Relaxed structures from a DFT study of SiH3SiHSiH3 adsorbed on Co/Si-terminated CoSi(100) precovered with 8.5 Cl per nm²

They can include metastable forms and reference structures, such as a clean host or a free molecule. Learned potentials proposed many of the starting structures, and made any amorphous part.

A slab (Cl10Co48H7Si51), relaxed in rev-vdW-DF2 with the first 48 atoms held:
116
Lattice="12.4992 0 0 -3.1248 9.3744 0 0 0 25" pbc="T T F"
Co 0 2.219 6
Co 6.25 2.219 6
Co 3.125 5.344 6
Co 9.374 5.344 6
Co 0 8.469 6
Co 6.25 8.469 6
Si 0.983 0 6.055
Si 7.232 0 6.055
Si 4.107 3.125 6.055
Si 10.357 3.125 6.055
Si 0.983 6.25 6.055
Si 7.232 6.25 6.055
Si 4.687 0.58 6.874
Si 10.937 0.58 6.874
Co 2.468 1.562 6.929
Co 8.718 1.562 6.929
Si 1.562 3.704 6.874
Si 7.812 3.704 6.874
Co -0.657 4.687 6.929
Co 5.593 4.687 6.929
Si -1.562 6.829 6.874
Si 4.687 6.829 6.874
Co 2.468 7.812 6.929
Co 8.718 7.812 6.929
Co 4.687 2.468 8.21
Co 10.937 2.468 8.21
Co 1.562 5.593 8.21
Co 7.812 5.593 8.21
Co -1.562 8.718 8.21
Co 4.687 8.718 8.21
Si 0.58 1.562 8.264
Si 6.829 1.562 8.264
Si 3.704 4.687 8.264
Si 9.954 4.687 8.264
Si 0.58 7.812 8.264
Si 6.829 7.812 8.264
Co 5.344 0 9.139
Co 11.594 0 9.139
Si 3.125 0.983 9.084
Si 9.374 0.983 9.084
Co 2.219 3.125 9.139
Co 8.469 3.125 9.139
Si 0 4.107 9.084
Si 6.25 4.107 9.084
Co -0.906 6.25 9.139
Co 5.344 6.25 9.139
Si 3.125 7.232 9.084
Si 9.374 7.232 9.084
Co 0.011 2.244 10.412
Co 6.282 2.205 10.383
Si 4.11 3.123 10.44
Co 3.115 5.351 10.421
Co 9.381 5.354 10.435
Co -0.019 8.456 10.413
Co 6.26 8.465 10.427
Si 10.361 3.136 10.49
Si 0.968 6.228 10.535
Si 7.243 6.245 10.507
Si 4.129 9.349 10.502
Si -2.159 9.362 10.478
Si 4.707 0.552 11.247
Co 2.48 1.513 11.285
Co 8.741 1.522 11.293
Si 1.584 3.706 11.308
Si 7.812 3.651 11.304
Co 5.601 4.632 11.285
Si 4.723 6.76 11.338
Co 2.49 7.778 11.341
Co 8.747 7.808 11.316
Si 10.919 0.55 11.367
Co -0.622 4.691 11.424
Si -1.615 6.806 11.441
Co 4.734 2.432 12.472
Co 10.978 2.461 12.577
Co 7.776 5.495 12.61
Co 4.74 8.616 12.646
Co -1.48 8.785 12.62
Si 6.879 1.536 12.727
Si 0.592 1.58 12.709
Si 3.765 4.603 12.74
Si 9.94 4.664 12.719
Si 6.965 7.842 12.734
Si 0.596 7.875 12.671
Co 1.66 5.604 12.787
Co 2.267 3.039 13.35
Co 8.498 3.026 13.4
Co 2.218 9.339 13.44
Si 3.259 0.94 13.494
Co 5.398 6.041 13.479
Si 3.177 7.183 13.526
Si 6.277 3.818 13.639
Si 0.12 3.939 13.639
Co -0.72 6.309 13.645
Co 8.598 9.335 13.575
Si 9.883 1.402 14.265
Si -2.275 7.997 14.538
Cl 7.282 6.419 14.738
H 5.638 0.608 14.815
Cl 5.31 9.223 14.807
H -0.133 7.041 14.91
Si 1.311 6.223 15.011
Cl 10.149 5.834 15.184
Cl 2.641 1.937 15.365
Cl 4.267 6.262 15.415
Si 1.95 8.539 15.587
Cl 11.248 0.497 15.746
Cl 8.921 2.841 15.676
Cl 5.777 3.406 15.67
Cl -0.31 3.505 15.692
H 0.786 9.094 16.329
Cl -1.756 8.5 16.517
H 3.092 8.48 16.542
Si 1.588 5.349 17.194
H 2.194 3.993 17.265
H 2.508 6.329 17.85
H 0.265 5.42 17.878

A slab (Cl10Co48H7Si51), relaxed in rev-vdW-DF2 with the first 48 atoms held:
116
Lattice="12.4992 0 0 -3.1248 9.3744 0 0 0 25" pbc="T T F"
Co 0 2.219 6
Co 6.25 2.219 6
Co 3.125 5.344 6
Co 9.374 5.344 6
Co 0 8.469 6
Co 6.25 8.469 6
Si 0.983 0 6.055
Si 7.232 0 6.055
Si 4.107 3.125 6.055
Si 10.357 3.125 6.055
Si 0.983 6.25 6.055
Si 7.232 6.25 6.055
Si 4.687 0.58 6.874
Si 10.937 0.58 6.874
Co 2.468 1.562 6.929
Co 8.718 1.562 6.929
Si 1.562 3.704 6.874
Si 7.812 3.704 6.874
Co -0.657 4.687 6.929
Co 5.593 4.687 6.929
Si -1.562 6.829 6.874
Si 4.687 6.829 6.874
Co 2.468 7.812 6.929
Co 8.718 7.812 6.929
Co 4.687 2.468 8.21
Co 10.937 2.468 8.21
Co 1.562 5.593 8.21
Co 7.812 5.593 8.21
Co -1.562 8.718 8.21
Co 4.687 8.718 8.21
Si 0.58 1.562 8.264
Si 6.829 1.562 8.264
Si 3.704 4.687 8.264
Si 9.954 4.687 8.264
Si 0.58 7.812 8.264
Si 6.829 7.812 8.264
Co 5.344 0 9.139
Co 11.594 0 9.139
Si 3.125 0.983 9.084
Si 9.374 0.983 9.084
Co 2.219 3.125 9.139
Co 8.469 3.125 9.139
Si 0 4.107 9.084
Si 6.25 4.107 9.084
Co -0.906 6.25 9.139
Co 5.344 6.25 9.139
Si 3.125 7.232 9.084
Si 9.374 7.232 9.084
Co 0.012 2.229 10.4
Co 6.283 2.219 10.388
Si 4.113 3.129 10.444
Co 3.131 5.35 10.421
Co 9.378 5.348 10.436
Co 6.224 8.447 10.424
Co -0.026 8.455 10.418
Si 0.973 -0.001 10.49
Si 10.354 3.126 10.486
Si 0.988 6.228 10.521
Si 7.234 6.216 10.515
Si 4.107 9.362 10.506
Si 4.675 0.563 11.277
Si 10.891 0.558 11.313
Co 2.492 1.513 11.334
Co 8.726 1.53 11.294
Si 1.58 3.7 11.301
Si 7.824 3.682 11.329
Co 5.648 4.64 11.296
Si -1.539 6.774 11.34
Co 2.474 7.791 11.346
Co 8.725 7.779 11.326
Co -0.615 4.664 11.361
Si 4.705 6.759 11.35
Co 4.763 2.471 12.479
Co 10.987 2.442 12.563
Co -1.607 8.64 12.629
Si 6.878 1.544 12.747
Si 0.59 1.587 12.682
Si 3.781 4.627 12.719
Si 10.021 4.631 12.749
Co 7.896 5.593 12.711
Si 0.566 7.889 12.665
Si 6.815 7.879 12.661
Co 4.641 8.623 12.679
Co 1.662 5.598 12.756
Co 8.532 3.042 13.396
Co 2.251 3.075 13.36
Co 8.461 9.282 13.434
Co 5.279 0.011 13.488
Co 5.418 6.048 13.516
Si 9.384 7.177 13.522
Co -0.778 6.168 13.597
Si 3.123 7.185 13.55
Si 6.319 3.814 13.681
Si 0.083 3.925 13.666
Si 3.362 1.185 13.77
Si 9.913 1.36 14.263
H -0.026 7.107 14.669
Cl 5.284 9.238 14.838
Cl -1.233 9.297 14.826
H 5.66 0.61 14.859
Cl 7.253 6.261 14.911
Si 1.302 6.181 14.982
Cl 4.247 6.177 15.435
Cl 10.267 6.334 15.405
Cl 2.93 2.652 15.521
Si 1.949 8.515 15.604
Cl 11.345 0.281 15.683
Cl 9.069 2.816 15.669
Cl 5.981 3.393 15.737
Cl -0.322 3.463 15.718
H 3.13 8.417 16.506
H 0.828 9.021 16.452
Si 1.344 5.497 17.25
H 1.827 4.135 17.585
H -0.043 5.747 17.74
H 2.251 6.508 17.878

A slab (Cl10Co48Si48), relaxed in rev-vdW-DF2 with the first 48 atoms held:
106
Lattice="12.4992 0 0 -3.1248 9.3744 0 0 0 25" pbc="T T F"
Co 0 2.219 6
Co 6.25 2.219 6
Co 3.125 5.344 6
Co 9.374 5.344 6
Co 0 8.469 6
Co 6.25 8.469 6
Si 0.983 0 6.055
Si 7.232 0 6.055
Si 4.107 3.125 6.055
Si 10.357 3.125 6.055
Si 0.983 6.25 6.055
Si 7.232 6.25 6.055
Si 4.687 0.58 6.874
Si 10.937 0.58 6.874
Co 2.468 1.562 6.929
Co 8.718 1.562 6.929
Si 1.562 3.704 6.874
Si 7.812 3.704 6.874
Co -0.657 4.687 6.929
Co 5.593 4.687 6.929
Si -1.562 6.829 6.874
Si 4.687 6.829 6.874
Co 2.468 7.812 6.929
Co 8.718 7.812 6.929
Co 4.687 2.468 8.21
Co 10.937 2.468 8.21
Co 1.562 5.593 8.21
Co 7.812 5.593 8.21
Co -1.562 8.718 8.21
Co 4.687 8.718 8.21
Si 0.58 1.562 8.264
Si 6.829 1.562 8.264
Si 3.704 4.687 8.264
Si 9.954 4.687 8.264
Si 0.58 7.812 8.264
Si 6.829 7.812 8.264
Co 5.344 0 9.139
Co 11.594 0 9.139
Si 3.125 0.983 9.084
Si 9.374 0.983 9.084
Co 2.219 3.125 9.139
Co 8.469 3.125 9.139
Si 0 4.107 9.084
Si 6.25 4.107 9.084
Co -0.906 6.25 9.139
Co 5.344 6.25 9.139
Si 3.125 7.232 9.084
Si 9.374 7.232 9.084
Co 0.006 2.22 10.409
Co 6.282 2.21 10.389
Co 3.136 5.351 10.403
Co 9.372 5.357 10.425
Co -0.004 8.46 10.428
Co 6.262 8.471 10.442
Si 4.11 3.118 10.454
Si 10.358 3.119 10.485
Si 0.965 6.239 10.492
Si 7.238 6.258 10.52
Si 4.127 9.346 10.511
Si -2.15 9.358 10.497
Si 4.699 0.533 11.266
Co 2.496 1.509 11.3
Co 8.748 1.53 11.297
Si 1.568 3.686 11.292
Si 7.817 3.671 11.301
Co 5.589 4.643 11.321
Co -0.633 4.655 11.313
Co 2.492 7.76 11.293
Co 8.75 7.818 11.334
Si 10.93 0.558 11.383
Si -1.604 6.818 11.402
Si 4.72 6.776 11.356
Co 4.747 2.432 12.496
Co 11.001 2.481 12.588
Co 7.739 5.513 12.636
Co 1.585 5.594 12.592
Co -1.437 8.787 12.649
Si 0.604 1.61 12.724
Si 6.883 1.555 12.704
Si 3.716 4.653 12.733
Si 9.948 4.682 12.693
Co 4.713 8.635 12.673
Si 6.96 7.866 12.762
Si 0.618 7.757 12.851
Co 2.291 3.045 13.345
Co 2.239 9.306 13.347
Co 8.516 3.053 13.394
Si 3.307 0.925 13.538
Co -0.885 6.126 13.461
Co 5.328 6.097 13.535
Si 3.091 7.13 13.486
Co 11.739 0.002 13.613
Si 6.29 3.847 13.622
Si 0.16 4.027 13.708
Si 9.904 1.436 14.277
Si -2.175 8.125 14.599
Cl 7.251 6.449 14.778
Cl 5.235 9.305 14.843
Cl 10.307 6.062 15.299
Cl 2.762 2.067 15.368
Cl 3.862 6.456 15.426
Cl 9.016 2.957 15.655
Cl 5.798 3.562 15.662
Cl 11.291 0.588 15.785
Cl -0.013 3.822 15.817
Cl -1.424 8.729 16.458
